DFT results

Formula; Symmetry; Theory; B0 [GPa]
Th3N4; R-3m; DFT (r2SCAN); 155
VSb6O12; #148; DFT (r2SCAN); 33
VTi3; #63; DFT (r2SCAN); 114
W5Ta2; #139; DFT (r2SCAN); 287
WAlO4; #12; r2SCAN+U; 265
TiAs; #194; DFT (r2SCAN); 127
Cd2HgTe2Se; #119; r2SCAN+rVV10; 46
Cu2AsS4; I-42m; r2SCAN+rVV10; 48